diamond cubic Si (Fd-3m), interstitial N, charge +1, no free-carrier scattering; PBEsol (partly with r2SCAN force constants) + T-matrix and Boltzmann transport (remark: the same calculation in r2SCAN missed its lab check on dopants that give free carriers; from a small supercell, whose images affect the defect strongly; rough, as an atom is too loosely held to be harmonic); defect concentration giving ΔκL/κL,0 = −10% at 300 K: 3.1e+18 per cm³; defect concentration giving ΔκL/κL,0 = −50% at 300 K: 6.5e+19 per cm³
missing O atom at the (010) 180° domain wall of ferroelectric orthorhombic Hf₀.₅Zr₀.₅O₂ (space group Pca2₁), with the tetragonal pattern reversed and the polar layers in register, which is locally Pbca, cations ordered in planes that alternate along c, at +1% biaxial strain across the polar axis, charge 0, defect at (0.25, 0.25, 0.25) of the non-polar parent's cell, 4-fold O site, one defect per 53 Å² of wall, wall moving with oxygen crossing the cation plane; r2SCAN on r2SCAN+rVV10 geometries (remark: not checked against measurements); domain-wall step barrier through the defect, easier direction: 0.856 eV; energy barrier for the domain wall to step through the defect in the harder direction: 0.866 eV; Ea for domain-wall motion past the defect (overall, easy direction): 0.856 eV; maximum cumulative energy rise as the domain wall passes the defect, harder direction: 0.866 eV; energy barrier for moving the defect-free domain wall over the same wall area: 0.820 eV
Gd-substituted wurtzite Al₀.₆₇Sc₀.₃₃N (2.08% cation-site substitution), no applied stress, one quasirandom Al₃₁Sc₁₆GdN₄₈ supercell, lowest-energy route found for polarity inversion of 48 f.u., path unconstrained; PBEsol (remark: not checked against measurements); barrier height for polarization switching: 63.5 meV per formula unit
substitutional H on an O site in amorphous indium zinc oxide (In/Zn = 2/1), averaged over 5 sites coordinated by 3 In and 1 Zn, EF at the CBM, referenced to ½O₂ and ½H₂; HSE06 (remark: a learned potential made the glass; not checked against measurements; some of its traps are shallow in r2SCAN, and may ionise in a larger cell); formation energy of the defect in the -1 charge state: 4.71 eV